Simulation summary

- Sn5Ge2Si5 (space group Pm), Bi substituting for Sn (next to 1 Ge and 3 Sn), 1 in 10: HSE06 hybrid DFT (remark: doubtful: it includes the strain energy of another functional's geometry) energy of substitution 0.79 eV
- CuGa₃As₂Te₂ (space group P4̄m2, No. 115), S dopant on an As site, sublattice concentration 1/8: AM05 (remark: doubtful: it includes the strain energy of another functional's geometry) energy of substitution 0.32 eV
- rhombohedral graphite (C) (space group R-3m), Ge substituting for C, 1 in 50: PET-OMat-S (machine-learned potential) (remark: doubtful: it includes the strain energy of another functional's geometry) energy of substitution 5.71 eV
- Ba₂LaAu (space group P4mm, No. 99), Ga dopant on an Au site, sublattice concentration 1/8: DFT (PBEsol) energy of substitution 0.50 eV
- cotunnite HfO2 (space group Pnma), Mg substituting for Hf, 1 in 8: PET-OMat-S (machine-learned potential) energy of substitution 6.96 eV
- YbNi5 (space group P6/mmm), Co substituting for Ni (8-fold site), 1 in 30: DFT (PBEsol) energy of substitution 0.27 eV
- 3R beta-CuCNS, Ni dopant on a Cu site, sublattice concentration 1/8: vdW-DF2 (remark: doubtful: it includes the strain energy of another functional's geometry) energy of substitution 0.54 eV
- Ni₂GaGeO₆ (space group R3, No. 146), Fe dopant on a Ga site, sublattice concentration 1/4: DFT (PBEsol) energy of substitution 1.91 eV
- Sc3Pt2Au (space group P4/mmm), Pd substituting for Pt, 1 in 8: PET-OMAD-S (machine-learned potential) energy of substitution 0.54 eV
- ilmenite-type calcium stannate, Ba dopant on a Ca site, sublattice concentration 1/6: r2SCAN meta-GGA (remark: doubtful: two programs disagree under PBEsol) energy of substitution 0.91 eV
- zirconium monosulfide (ZrS) (space group I4₁md, No. 109), Ti dopant on a Zr site, sublattice concentration 1/18: DFT (PBEsol) energy of substitution 0.55 eV
- TiSiC₂ (space group Pmc2₁, No. 26), Hf dopant on a Ti site, sublattice concentration 1/8: TM energy of substitution 0.00 eV
- Zr₆AlC₄ (space group P2₁/m, No. 11), Cd dopant on an Al site, sublattice concentration 1/4: HSE06 hybrid DFT energy of substitution 1.11 eV
- Ta3W3B4 (space group Cm), Cl substituting for B (site 1 of 3), 1 in 12: vdW-DF3-opt2 (remark: doubtful: it includes the strain energy of another functional's geometry) energy of substitution 5.10 eV
- CuAl2-type iron distannide, Ti dopant on a Fe site, sublattice concentration 1/8: PET-OMat-S (machine-learned potential) (remark: not the ground state) energy of substitution -0.60 eV
- Ba₂CuGa₃Al₄ (space group C222, No. 21), Tl dopant on a Ga site (5-fold site), sublattice concentration 1/9: PET-MAD-S 1.6 (machine-learned potential) energy of substitution 0.61 eV
- rocksalt chromium nitride, Ru dopant on a Cr site, sublattice concentration 1/16: SevenNet-0 (machine-learned potential) (remark: not the ground state) energy of substitution 2.99 eV
- Sc₄GaAl₂N₇ (space group Cm, No. 8), Pb dopant on a Sc site (site 3 of 4), sublattice concentration 1/12: HSE06 hybrid DFT (remark: doubtful: it includes the strain energy of another functional's geometry) energy of substitution 8.82 eV
- uranium arsenide (UAs) (space group Fm3̄m, No. 225), Zn dopant on an As site, sublattice concentration 1/16: r2SCAN meta-GGA (remark: doubtful: it includes the strain energy of another functional's geometry) energy of substitution 3.07 eV
- InGa₆P₇ (space group P1, No. 1), Ge dopant on a Ga site (site 2 of 3), sublattice concentration 1/12: SevenNet-0 (machine-learned potential) energy of substitution 0.73 eV
- TiMoSe₂Te₂ (space group P3m1, No. 156), Bi dopant on a Se site (next to 3 Ti), sublattice concentration 1/8: PET-MAD-S 1.6 (machine-learned potential) (remark: doubtful: it includes the strain energy of another functional's geometry) energy of substitution 2.39 eV
- alpha-GeTe (space group R3m), Na substituting for Ge, 1 in 16: r2SCAN meta-GGA (remark: doubtful) energy of substitution -1.44 eV
- Sc₆As₂P₃S (space group P1̄, No. 2), Ti dopant on a Sc site (next to 1 As, 3 P and 2 S), sublattice concentration 1/18: r2SCAN meta-GGA energy of substitution 1.57 eV
- GeGa₂O₄ (space group Ama2, No. 40), Sn dopant on a Ga site, sublattice concentration 1/12: vdW-DF-cx (remark: doubtful: it includes the strain energy of another functional's geometry) energy of substitution 2.20 eV